1. CeHo2TmN4 [#10]: DFT-HSE06 (remark: 4f levels left out) calculated band gap 0.0 eV
2. Sc3Co6P5 [#59]: DFT-r2SCAN states at the Fermi level per eV per atom of its element (Sc 3d) 0.48, states at the Fermi level per eV per atom of its element (Co 3d) 0.69, states at the Fermi level per eV per atom of its element (P 3p) 0.20
3. LiAu3ZrTe4 [#215]: r2SCAN+rVV10 mean Bader basin volume (Li) 4.0 Å³, mean Bader basin volume (Au) 28.4 Å³, mean Bader basin volume (Zr) 15.3 Å³, mean Bader basin volume (Te) 37.9 Å³
4. Ta2Rh5Ga [#55]: DFT-r2SCAN formation energy -0.7 eV per atom
5. Y3HfZn4 [#123]: DFT-r2SCAN bulk modulus 76 GPa
6. Na5ReO6 [#12]: r2SCAN shifted to the HSE06 gap refractive index at long wavelengths 2.00, electronic permittivity 3.98, refractive index at 589 nm 2.09, birefringence at long wavelengths 0.028, birefringence at 589 nm 0.031, Abbe number 14
7. Mg3HgSe4 [#215]: r2SCAN+rVV10 electron density of states mass 0.17 m_e, effective density of conduction states at 300 K 1.8e+18 per cm³, distance to the next conduction band 1.83 eV, hole mass 1.1 m_e, hole density of states mass 4.2 m_e, effective density of valence states at 300 K 2.2e+20 per cm³
8. NaCHN4·H2O [Pmma]: DFT-HSE06 calculated band gap 6.1 eV
9. PbY2CoO6 [#14]: r2SCAN+U field gradient Vzz (Pb) 7.20 ×10²¹ V/m², field gradient's asymmetry (Pb) 1, field gradient Vzz (Y) -10.2 ×10²¹ V/m², field gradient's asymmetry (Y) 0.97, field gradient Vzz (Co) 8.75 ×10²¹ V/m², field gradient's asymmetry (Co) 0.87
10. Ca5Si2N6 [#12]: DFT-r2SCAN distance to the next valence band 0.03 eV
11. Sr2Rh4Bi3Sb [#115]: DFT-r2SCAN states at the Fermi level per eV per atom of its element (Sr 4d) 0.35, states at the Fermi level per eV per atom of its element (Rh 4d) 0.64, states at the Fermi level per eV per atom of its element (Bi 6s) 0.048, states at the Fermi level per eV per atom of its element (Bi 6p) 0.38, states at the Fermi level per eV per atom of its element (Sb 5s) 0.067, states at the Fermi level per eV per atom of its element (Sb 5p) 0.37
12. CsK2Te2 [#11]: r2SCAN+rVV10 electrons per atom (filled shells, Cs 5p) 6.0, band centre from the Fermi level (filled shells, Cs 5p) -10.04 eV, electrons per atom (filled shells, K 3p) 6.0, band centre from the Fermi level (filled shells, K 3p) -14.95 eV, electrons per atom (filled shells, Te 5s) 1.9, band centre from the Fermi level (filled shells, Te 5s) -10.51 eV